Calculated properties

Calculations on SrLaI2Br2 (C2/c) with r2SCAN+rVV10 yield a formation energy per atom of -2.0 eV/atom. With r2SCAN+rVV10 shifted to the HSE06 gap, we obtain for C₁₂H₈Ag₂N₈O₆ (No. 15) a n at 589 nm along the indicatrix axis 27° from the crystallographic c axis of 1.70, a b-axis refractive index at 589 nm of 2.19 and a real part of the refractive index at 589 nm with the electric field 30° off the a axis of 2.34. With DFT (r2SCAN), we obtain for AgAu₆Al₂ (No. 12) a free-carrier plasma frequency of 6.22 eV, a r.m.s. Fermi speed of 10.0 ×10⁵ m/s, a ρλ of 13.3 ×10⁻¹⁶ Ω m², an ω_p,min of 5.71 eV, a largest principal plasma frequency of 6.82 eV and a ρ × λ (best axis) of 11.1 ×10⁻¹⁶ Ω m². Calculations on PbZnP2O7 (P21/c) with DFT (r2SCAN) yield a calculated electronic band gap of 4.9 eV. With DFT (r2SCAN), we obtain for TlGaSi₃O₈ (No. 2) an energy above hull (E_hull) of 0.0 meV per atom, a crystal binding energy relative to isolated atoms of 5.82 eV/atom, a density ρ of 4.25 g/cc and a formation energy E_f calculated with spin–orbit coupling (SOC) of -2.603 eV/atom. With r2SCAN+rVV10, we obtain for MnAu₃Te₄ (No. 215) an average Bader volume of Mn of 13.3 Å³, an average Bader volume of Au of 25.4 Å³ and an average Bader volume of Te of 30.7 Å³. With DFT (r2SCAN), we obtain for Ta₂Mn₃Fe (No. 194) a ρλ figure of merit along the worst transport axis of 26.1 ×10⁻¹⁶ Ω m². Calculations on YScAs₂ (No. 166) with DFT (r2SCAN) yield an electron occupation of the 4d subshell per yttrium atom of 2.0, an electron occupation of the 3d subshell per scandium atom of 1.7, an electron occupation of the 4s subshell per arsenic atom of 1.6, a centre of gravity of the occupied As 4s states with respect to the Fermi energy of -10.51 eV, an electron occupation of the 4p subshell per arsenic atom of 4.0 and a centre of gravity of the occupied As 4p states with respect to the Fermi energy of -2.44 eV. Calculations on Sc₄Co₂Ir (No. 166) with DFT (r2SCAN) yield an electron occupation of the 3d subshell per scandium atom of 1.9, a centre of gravity of the occupied Sc 3d states with respect to the Fermi energy of -1.65 eV, an electron occupation of the 3d subshell per cobalt atom of 8.0, a centre of gravity of the occupied Co 3d states with respect to the Fermi energy of -1.45 eV, an electron occupation of the 5d subshell per iridium atom of 8.1 and a centre of gravity of the occupied Ir 5d states with respect to the Fermi energy of -2.86 eV. Calculations on Ru₃IrGa₄ (No. 47) with DFT (r2SCAN) yield an electron occupation of the 4d subshell per ruthenium atom of 7.5, a centre of gravity of the occupied Ru 4d states with respect to the Fermi energy of -2.05 eV, an electron occupation of the 5d subshell per iridium atom of 8.1, a centre of gravity of the occupied Ir 5d states with respect to the Fermi energy of -2.92 eV, an electron occupation of the 4s subshell per gallium atom of 0.9 and a centre of gravity of the occupied Ga 4s states with respect to the Fermi energy of -7.65 eV. Calculations on RhCuB (No. 43) with DFT (r2SCAN) yield an interband part of Im ε(ω) at a photon energy of 0.5 eV of 75, an interband part of Im ε(ω) at a photon energy of 0.75 eV of 52, an interband part of Im ε(ω) at a photon energy of 1 eV of 27, an interband part of Im ε(ω) at a photon energy of 1.25 eV of 20, an interband part of Im ε(ω) at a photon energy of 1.5 eV of 21 and an interband part of Im ε(ω) at a photon energy of 2 eV of 18. Calculations on MgPd₂Al (No. 123) with DFT (r2SCAN) yield a reflectance (λ = 450 nm) of 32 %, a reflectance (λ = 550 nm) of 60 %, a reflectance (λ = 633 nm) of 77 % and a reflectance (λ = 650 nm) of 80 %. Calculations on Ba₂CeNbO₆ (No. 87) with r2SCAN+U yield a Nb NQCC (absolute value) of 3.08 MHz and a highest zero-field quadrupole resonance frequency of the Nb nuclei of 0.514 MHz. With DFT (r2SCAN), we obtain for NiPdAs (Pnma) a partial DOS of Ni 3d states at E_F per eV and Ni atom of 0.67, a partial DOS of Pd 4d states at E_F per eV and Pd atom of 0.36, a partial DOS of As 4s states at E_F per eV and As atom of 0.070 and a partial DOS of As 4p states at E_F per eV and As atom of 0.45. Calculations on ZnTiSiO5 (Cc) with DFT (r2SCAN) yield an electric field gradient (EFG) V_zz at zinc nuclei of 9.72 ×10²¹ V/m², an asymmetry parameter of the electric field gradient at Zn of 0.76, a Zn NQCC (absolute value) of 28.7 MHz, a highest zero-field quadrupole resonance frequency of the Zn nuclei of 7.89 MHz, an electric field gradient (EFG) V_zz at titanium nuclei of -2.34 ×10²¹ V/m² and an asymmetry parameter of the electric field gradient at Ti of 0.47. Calculations on C₇H₁₆N₂O₉ (No. 18) with r2SCAN+rVV10 yield an electron effective mass m_n* (density of states) of 11 mₑ, a conduction-band effective DOS at 300 K of 9e+20 per cm³, an energy separation to the next conduction band of 0.00 eV, a m_h of 4.2 mₑ, a density-of-states mass m_d* for holes of 6.8 mₑ and an effective density of states for holes at T = 300 K of 4.5e+20 per cm³.